DFT results

protolytic cleavage of a ligand from ReCl$_5$ by (CH$_3$)$_3$CNH$_2$ yielding Re((CH$_3$)$_3$CNH)Cl$_4$ and HCl in the gas phase | ωB97X-D3(BJ) | new Re–N bond length in the first product 1.84 angstrom | Mayer bond order (MBO) of the newly formed Re–N bond in the first product 1.45 | Hirshfeld charge q(Re) in the first product 0.49 e | r_H–Cl (new bond in product 2) 1.28 angstrom | H–Cl Mayer bond order in the second product (new bond) 0.99
F-terminated Si$_{0.5}$Ge$_{0.5}$(100)-(2×1) with one F per dimer atom, etch step (*GeF)(*Si)2SiF + F2(g) → (*GeF)(*Si)SiF2 + *SiF (F2 breaking the Si-Si back bond), Si site, nearest neighbors before the step: F 1.59 Å, Si 2.35 Å, Si 2.35 Å, Ge 2.47 Å, bond broken: 2.35 Å, cell area: 1.22 nm² | r2SCAN+rVV10 (remark: one random arrangement of the alloy) | new silicon–fluorine bond length in the product, shorter of two 1.58 angstrom | longer new Si-F bond, product-state length 1.63 angstrom
H-covered Si(110) surface, apart from the reacting sites, reaction SiCl4(g) → SiCl3* + Cl* (dissociative adsorption) at two top atoms that face each other across a trough (bare Si and bare Si), 1.25 nm² surface cell | rev-vdW-DF2//r2SCAN+rVV10 (remark: r2SCAN+rVV10 missed its lab check on barriers) | forward reaction barrier from the adsorbed state 0.37 eV | saddle-point energy relative to the separated reactants 0.05 eV | reverse activation barrier E$_a$(rev) 2.33 eV | effective energy barrier (largest climb from any state to any later state on the path) 0.37 eV
hydroxylated bixbyite Y$_2$O$_3$(111) substrate with 3.1 × 10¹⁴ bridging OH groups/cm², surface Y atom (bonded to 6 O, and to Cl of the adsorbate; 0.9 Å below the adsorbate-free surface's top heavy atom) beside reacted MoO2Cl2 (split into ClMoO2 (on O and Y) and Cl (on Y)), at a coverage of 0.52/nm² | r2SCAN ΔSCF on r2SCAN+rVV10 geometries (remark: its lab check passed, but had no case like this; its calibration, in a metal, may not carry over; other products may be lower; less sure for a transition metal in a compound) | Y 3d5/2 core-level binding energy (CLBE, from the surface's pre-adsorption vacuum level, aligned to one measured peak) 160.48 eV
m-HfO$_2$, N$_{\mathrm{O}}$–Ca$_{\mathrm{Hf}}$ pair, charge +2, spin 1/2, on the O site with 3 Hf at a mean 2.08 Å, about C1 symmetry, nucleus: O with 1 N at 1.35 Å, 2 Hf at 2.17 to 2.55 Å and 1 Ca at 2.26 Å, 1.35 Å from the atom with the most spin | hybrid DFT (HSE06) | Fermi contact hyperfine coupling a$_{iso}$ of ¹⁷O -16.0 MHz | ¹⁷O dipolar hyperfine coupling T (A∥ = a$_{iso}$ + 2T) -29.0 MHz | ¹⁷O C$_Q$ -12.2 MHz | quadrupolar asymmetry parameter η$_Q$ 0.44 | spin density integrated over the atom's Voronoi cell 0.155 electrons | s contribution to the site's PAW-sphere spin magnetisation 0.003 electrons
dissociation of adsorbed SiH$_2$OC(CH$_3$)(CHC(CH$_3$)(O)) into adsorbed SiHOC(CH$_3$)(CHC(CH$_3$)(O)) and an adsorbed H atom on the (111) surface of Pt | harmonic transition-state theory on RPBE//rev-vdW-DF2 (remark: the saddle is mainly another motion than the bond's breaking) | base-10 logarithm of the forward reaction rate constant in s⁻¹ at 200 °C 11.9 | base-10 logarithm of the forward reaction rate constant in s⁻¹ at 300 °C 12.0 | base-10 logarithm of the forward reaction rate constant in s⁻¹ at 400 °C 12.2 | log10 of the backward rate constant in site⁻¹ s⁻¹ at 300 °C and unit coverages 2.6
amorphous In-Ga-Zn oxide (In:Ga:Zn = 2:3:1), O atom (bonded to 3 In and 1 Zn; 3.70 Å from the defect) at an O vacancy holding one H (charge +1; as H on metal; the missing O was bonded to 3 In and 1 Ga; nearest metals In at 2.3 Å, In at 2.4 Å, Ga at 2.4 Å, In at 2.5 Å and Ga at 2.8 Å) | DFT (r2SCAN) (remark: such values missed their lab check; a learned potential made the glass) | ¹⁷O quadrupole coupling constant (C_Q) -1.37 MHz | η$_Q$ 0.21
ZrSiO4 (I41/amd), La on Zr's site next to interstitial H, charge -1, spin 1/2, about C1 symmetry, nucleus: H with 1 O at 0.99 Å, part of the defect, 2.61 Å from the atom with the most spin | hybrid DFT (HSE06) (remark: this charge is never the stable one) | smallest-magnitude principal value of the ¹H hyperfine tensor 3.54 MHz | median-magnitude eigenvalue of A(¹H) 5.31 MHz | ¹H A-tensor principal component of greatest magnitude 17.2 MHz
additional yttrium atom in the amorphous Ti$_{38}$B$_{25}$N$_{37}$ matrix, initial guess: largest voids, structure relaxed, mean across sites | DFT (r2SCAN) (remark: not checked against measurements; a learned potential made the glass) | heat of solution relative to bulk Y -1.13 eV
ZnF$_2$(110) surface, ligand transfer F* + SiHCl(CH3)2 → H* + SiFCl(CH3)2, which hands H to a top Zn atom (originally bonded to 5 F), 1.65 nm² surface cell | r2SCAN+rVV10 | H-Zn separation at the saddle point (bond formed in the reaction) 1.57 angstrom | Si-F separation at the saddle point (bond formed in the reaction) 1.72 angstrom | silicon-hydrogen distance in the transition-state geometry, for the bond that breaks 2.10 angstrom | fluorine-zinc distance in the transition-state geometry, for the bond that breaks 2.67 angstrom | lower bound on the barrier's imaginary frequency along the reaction coordinate at the transition state 106 cm-1
amorphous In-Ga-Zn oxide (In:Ga:Zn = 1:3:2), Ga atom (bonded to 4 O; 1.57 Å from the defect) at an O vacancy (charge +2; the missing O was bonded to 2 Ga; nearest metals Ga at 1.6 Å, Ga at 2.7 Å, Zn at 2.8 Å, Ga at 3.1 Å and In at 3.5 Å) | HSE06 on r2SCAN geometries (remark: such values missed their lab check; a learned potential made the glass; includes a lasting rearrangement of the glass) | ⁷¹Ga quadrupolar coupling constant C_Q -17.3 MHz
initially bare monoclinic WO$_3$ (001) surface at a HF coverage of 1.8 nm⁻², reaction HF(g) → HF(surface, split or whole), 1.08 nm² surface cell | r2SCAN+rVV10 (remark: not checked against measurements) | avg. reaction energy, zero to current coverage -1.08 eV | mean ΔE$_{rxn}$ from 0.9 nm⁻² up to this coverage -1.29 eV
monoclinic (P21/c) Hf$_{0.5}$Zr$_{0.5}$O$_2$ with Sc on 3.12% of cation sites and F on 1.56% of anion sites, zero stress, one Zr$_{16}$Hf$_{15}$ScO$_{63}$F special quasirandom structure (SQS) | r2SCAN+rVV10 | lattice parameter β of the monoclinic cell 99.2 degrees | unit-cell volume per cation site 34.66 Å³
uncovered (111) face of CoSi$_2$ with a terminal silicon–cobalt–silicon trilayer, Hf atom (bonded to 4 I, and to Co and 3 Si of the surface) of intact adsorbed HfI4, at a coverage of 0.91/nm² | RPBE ΔSCF on r2SCAN+rVV10 geometries (remark: its lab check passed, but had no case like this; its calibration, in a metal, may not carry over; at best metastable, as a reacted form is lower; less sure for a transition metal in a compound) | BE(Hf 4f7/2) relative to the Fermi edge with single-line experimental calibration 15.71 eV
non-crystalline Ga-Zn oxide of metal composition Ga:Zn = 1:2, Zn atom (bonded to 4 O; 3.80 Å from the defect) at an O vacancy holding two H (charge +2; as one H on metal and a hydroxyl; the missing O was bonded to 1 Ga and 3 Zn; nearest metals Ga at 1.7 Å, Zn at 2.3 Å, Zn at 2.8 Å, Zn at 3.0 Å and Zn at 3.4 Å) | HSE06 on r2SCAN geometries (remark: such values missed their lab check; a learned potential made the glass) | nuclear quadrupole coupling constant C_Q of ⁶⁷Zn -18.2 MHz
reaction TiCpCl3* → TiCpCl2* + Cl* on Al-terminated Al3Ti(110) precovered with 7.1 CH3 per nm², surface cell area 1.4 nm² | r2SCAN+rVV10//rev-vdW-DF2 (remark: the same calculation in rev-vdW-DF2 missed its lab check on clean surfaces' barriers; the layer has a lower arrangement that the search missed; the saddle has no imaginary mode on a rigid slab; the program warned about an electronic state; the search may have missed a lower arrangement of the layer; the layer is metastable; it binds differently on the clean surface) | ΔE$_{TS}$ relative to the clean surface (gas-phase reference for both) 0.98 eV
SiH2Cl adsorbed on Si-terminated Mo3Si(110) precovered with 3.7 PF3 per nm², 1.35 nm² cell | RPBE//rev-vdW-DF2 (remark: the same calculation in rev-vdW-DF2 missed its lab check on clean surfaces) | reaction energy to form it from the gases SiH$_4$, HCl and H$_2$ -0.61 eV | change in adsorbate binding energy from the clean surface (positive = weakened, negative = strengthened) 0.75 eV
β-Si$_3$N$_4$(0001) surface terminated with 6.0 NH$_2$ and 6.0 NH per nm², band of the rock of NH2 bonded to Si (the 2nd highest in wavenumber of 3 such; one mode per cell) at the reacting site after the step N-H* + Hf(NMe2)4 → N-Hf(NMe2)3* + HNMe2, cell area 1.5 nm² | r2SCAN+rVV10 (remark: the product may have lower forms) | relative contribution of the named vibration to the band 65 %
bond cleavage in SiHCl$_3$* giving SiCl$_3$* + H* on Si-terminated C54-TiSi$_2$(111) after preadsorption of 10.3 Cl atoms nm⁻², surface cell area 1.36 nm² | optB88-vdW//rev-vdW-DF2 (remark: the same calculation in rev-vdW-DF2 missed its lab check on clean surfaces' barriers; the layer has a lower arrangement that the search missed; the barrier may be too high, as the path starts above the reactants' lowest state; the surface itself rearranges; counts from the reactant's rearranged layer; the top may be too high, as its layer is in a higher form than the reactant's; may include a further rebuilding of the surface; a lower path, on which other bonds change too, may exist) | E$_{TS}$ − E(gas-phase reactant) 1.08 eV
α-cristobalite SiO$_2$(101) slab bearing 4.9 single silanols (≡Si-OH) per square nanometer of surface, band of the Hf-O stretch of OH bonded to Hf (the 3rd highest in wavenumber of 3 such; one mode per cell) at the reacting site after the step O-Hf(C5H5)(OH)2* + H2O → O-Hf(OH)3* + CpH (earlier: HfCp(NMe2)3 binds at O-H and loses NMe2 as HNMe2, then H2O replaces the grafted group's NMe2 with OH, releasing HNMe2 (twice)), cell area 1.6 nm² | r2SCAN+rVV10 (remark: the product may have lower forms; less sure, as it couples to atoms that were held) | relative contribution of the named vibration to the band 56 %
reaction Cu(hfac)2* → Cu(CF3C(O)CC(CF3)O)(hfac)* + H* on Al-terminated θ-CuAl2(001) precovered with 10.9 H per nm², 1.83 nm² cell, hfac: hexafluoroacetylacetonate | harmonic transition-state theory on RPBE//rev-vdW-DF2 (remark: the surface itself rearranges; the layer rearranges into a higher form than its reference, and a lower one may exist; it may split as it lands; the barrier may be too high, as the path starts above the reactants' lowest state; a lower path, on which other bonds change too, may exist; may be too fast, as any rise to the separated fragments isn't counted; further bonds break past the saddle) | base-10 logarithm of the forward reaction rate constant in s⁻¹ at 200 °C -19.8 | base-10 logarithm of the forward reaction rate constant in s⁻¹ at 300 °C -13.8 | base-10 logarithm of the forward reaction rate constant in s⁻¹ at 400 °C -9.6
beryllium- and zirconium-codoped wurtzite GaN, with 25% and 25% of cation sites occupied, respectively, cell relaxed to zero stress, single Ga$_{24}$Be$_{12}$Zr$_{12}$N$_{48}$ SQS, all units switched together via the layered hexagonal phase | DFT (PBEsol) (remark: not checked against measurements) | polarisation switching barrier 201.7 meV per formula unit | total energy change on polarization reversal with the dopant configuration frozen 16.7 meV per formula unit | P$_{sp}$ (half the switching charge along c) 106.4 μC/cm²
luzonite Ga$_3$AlAs$_4$, S$_{\mathrm{As}}$ center, ordered alloy | r2SCAN with HSE06 band edges + a hydrogenic model with r2SCAN's band mass (remark: this method missed its lab check) | (+1/0) donor level above the valence band 1.66 eV | (+1/0) donor level below the conduction band 0.01 eV
In-Ga-Zn oxide (amorphous, 2:1:3 metal atomic ratio), Zn atom (bonded to 4 O; 3.56 Å from the defect) at an O vacancy holding two H (charge 0; as two H on metals; the missing O was bonded to 1 Ga and 3 Zn; nearest metals Zn at 1.9 Å, Zn at 2.0 Å, Zn at 2.5 Å, Ga at 3.2 Å and Zn at 3.3 Å) | HSE06 on r2SCAN geometries (remark: such values missed their lab check; a learned potential made the glass) | nuclear quadrupole coupling constant C_Q of ⁶⁷Zn 19.2 MHz